Computed values

crystal, space group, case, theory, remark, impurity–vacancy binding energy (positive if attractive) [eV]
cubic AlRu, Pm3̄m, "Au diffusing by the vacancy mechanism, begun from Au on an Al site and an Al vacancy, lowest pair configuration with Au relocated to an Ru site", RPBE on r²SCAN geometries, "not checked against measurements; a structure wasn't relaxed in its final electronic state; the lowest pair isn't fully relaxed; a lower, disordered structure isn't counted; the vacancy wasn't relaxed in its final electronic state", 0.45
orthorhombic Si₂Zr, Cmcm, "Ga diffusing by the vacancy mechanism, on Si's site, paired with a Si vacancy, axes c < a < b", optB86b-vdW on r²SCAN geometries, not checked against measurements, -0.09